First-principles data

Task: estimate the DFT (PBEsol) result for HfNiSi (F-43m).
Answer: lowest optical phonon frequency at Γ (imaginary shown as negative) 245.5 cm^-1

Q: What does DFT (PBEsol) give for TaWCN (Cm) (+1.5% uniaxial strain along [010])?
A: The distance from tungsten to the furthest atom in its first coordination sphere is 2.246 angstrom and the mean lateral strain ε_lat is -0.324 %.

Q: What does PBE+D3(BJ) give for WTe2 (Pmn21) (+2% uniaxial strain along [010])?
A: The distance from tungsten to the furthest atom in its first coordination sphere is 2.870 angstrom and the mean lateral strain ε_lat is -0.731 %.

Q: What does DFT (r2SCAN) give for lead iron tantalate (Pb2FeTaO6) (Fm-3m) (+3% uniaxial strain along [111]) (remark: not the ground state)?
A: The lattice constant a is 8.038 angstrom, the D_calc is 9.565 g/cm3, the mean distance to the closest neighbouring atom is 2.157 angstrom, the shortest Ta–neighbor distance in the first coordination shell is 1.990 angstrom, the distance from tantalum to the furthest atom in its first coordination sphere is 1.990 angstrom and the mean lateral strain ε_lat is -0.831 %.

Task: estimate the DFT (PBEsol) result for an atomically thin sheet of W2Mo2S7Se (+0.5% biaxial strain in its plane) (remark: doubtful).
Answer: directionally averaged hole effective mass (harmonic mean) 2.870 m0

Task: estimate the DFT (PBE) result for Ta3W2Ru5 (P2/m) (at 8 GPa).
Answer: DOS near E_F (about ±0.2 eV) 0.613 states/eV per atom

Task: estimate the DFT (PBEsol) result for TbYNi4 (F-43m).
Answer: DOS near E_F (about ±0.2 eV) 1.720 states/eV per atom, spin polarisation in the vicinity of the Fermi level -72.41 % and maximum local spin moment 5.782 μB

Q: What does HSE06@PBE give for Cd4S3Se (P3m1)?
A: The calculated E_g is 1.62 eV.